DFT results

Calculations on Na3LiCu4O4 [Imm2, no. 44] with HSE06+D4 (remark: doubtful: it includes the strain energy of another functional's geometry) yield a ΔH_mix relative to LiCuO (I4/mmm) and NaCuO (I4/mmm) of 35.91 meV atom⁻¹.
With SevenNet-0 (machine-learned potential), we obtain for Mg2CdO3 [Immm, no. 71] a volume of 11.1 Å3/atom.
Calculations on LiAlS2 [R3m, no. 160] with DFT-HSE06 yield a computed band gap of 2.56 eV.
With PET-OMat-S (machine-learned potential), we obtain for GaAlB3N5 [R3m, no. 160] a Voigt–Reuss–Hill shear modulus of 164.2 GPa, an E_Hill of 405.6 GPa, a second-order elastic constant C11 of 451.3 GPa, a second-order elastic constant C12 of 167.1 GPa, a second-order elastic constant C13 of 91.16 GPa and a second-order elastic constant C33 of 715.2 GPa.
Calculations on CoIrSi2 [Pmn21, no. 31] with rSCAN (remark: doubtful: it includes the strain energy of another functional's geometry) yield a ΔH_mix relative to IrSi (Pnma) and CoSi (Pnma) of 14.70 meV atom⁻¹.
With HSE06@PBE, we obtain for a sheet of InSbSeTe2 [R3m] (2 layers) (remark: doubtful) an EA of 4.13 eV.
With optB88-vdW, we obtain for a sheet of MoSSe [P-3m1] (1 layer) a cleavage energy E_cl of 0.43 J m-2.
Calculations on InGaSb2 [Pmn21] with DFT-PBE (remark: doubtful) yield a Voigt–Reuss–Hill shear modulus of 21.28 GPa, an E_Hill of 54.27 GPa, a ν_H of 0.275, a H_V (empirical estimate) of 3.213 GPa, a longitudinal sound speed in the polycrystalline material of 3.578 km/s and a transverse sound velocity v_t of the polycrystalline aggregate of 1.993 km/s.
With DFT-PBEsol, we obtain for CdZn4Se5 [Cm, no. 8] a lattice parameter along the a axis of 6.984 angstrom, a cell parameter along the b axis of 4.042 angstrom, a unit-cell parameter c of 16.74 angstrom, a density ρ of 5.454 g/cm^3, a mean nearest-neighbor separation of 2.451 angstrom and an average distance from Cd to its 4 nearest neighbors of 2.587 angstrom.
Calculations on the (110) surface of CoRuAl2 [P4/mmm] (8.2 Å film) with DFT-PBEsol yield a mean nearest-neighbor separation of 2.464 angstrom, a film thickness (nucleus to nucleus) of 6.251 angstrom and a closest atom–atom distance of 2.395 angstrom.
Calculations on the (11-20) surface plane of ZnSiN2 [R3m, no. 160] (film thickness 7.7 Å) with DFT-PBE yield an ionization energy of 5.52 eV.
With PET-OMAD-S (machine-learned potential), we obtain for a neutral mercury-on-lanthanum antisite defect in LaHg2 [P6/mmm, no. 191] (36-atom supercell, Hg-rich conditions) a formation energy E_f of -0.15 eV.
With DFT-PBEsol, we obtain for AlSb [Cmcm] an electronic DOS in a window of about ±0.4 eV centered on the Fermi energy of 0.373 states/eV per atom.
Calculations on phosphorus substituting for sulfur in orthorhombic SiS2 [Ibam, no. 72] (1-in-24 replacement) with HSE06@PBE (remark: doubtful) yield a computed max. energy gap near E_F of 1.767 eV.
Calculations on the (100) surface plane of Hf3Ge2 [P4/mbm, no. 127] (film thickness 10.6 Å) with DFT-PBEsol yield a work function of 3.91 eV.
Calculations on the (11-20) surface plane of CuPt-ordered GaAlAs2 (film thickness 6.1 Å) with MS2 yield an ionization energy of 5.41 eV.
Calculations on a two-dimensional structure of ZrTiSn2S8 with RPBE (remark: doubtful: it includes the strain energy of another functional's geometry) yield an enthalpy of mixing from the two-dimensional end members TiSnS4 and ZrSnS4 of the same structure type of 3.062 meV atom⁻¹.
Calculations on Sn substituting for Al (next to 2 P and 2 Sb) in Al3PSb2 [Cm] (1 in 15) with PBE+D3(BJ) (remark: doubtful) yield a total magnetization of the cell of 0.250 μB and a largest local spin magnetic moment μ_spin of 0.048 μB.
With PET-MAD-S 1.6+D3(BJ) (machine-learned potential), we obtain for InGaSe2 [R3m, no. 160] (remark: without LO-TO splitting) a highest Γ-point phonon frequency of 268 1/cm.
With DFT (LDA), we obtain for S substituting for As (site 2 of 3) in In2PAs [P3m1] (1 in 9) a lattice parameter along the a axis of 4.200 angstrom, a unit-cell parameter c of 20.54 angstrom, an average bond length at the dopant site (4 nearest neighbors) of 2.608 angstrom and a relative change in volume per atom of 0.171 %.
Calculations on Ge4Te3S [Pm-3m, no. 221] with PET-MAD-S 1.6 (machine-learned potential) yield a volume of 25.1 Å3/atom.
Calculations on N substituting for Se in BiSb3SeTe5 [R3m] (1 in 4) with r²SCAN+D4 (remark: doubtful: it includes the strain energy of another functional's geometry) yield a ΔE_sub of 2.61 eV.
Calculations on potassium substituting for strontium in Sr2NiTeO6 [I4/m, no. 87] (1-in-10 replacement) with r²SCAN+rVV10 (remark: not the ground state; doubtful: the moment doesn't fit the electron count, so bands are partly filled on this k-mesh) yield a total magnetization of the cell of 10.85 μB and a largest local spin magnetic moment μ_spin of 1.736 μB.
Calculations on the (100) surface plane of HfZrO4 [Pmmn, no. 59] (film thickness 5.4 Å) with HSE06@PBE yield a computed band gap of 4.32 eV.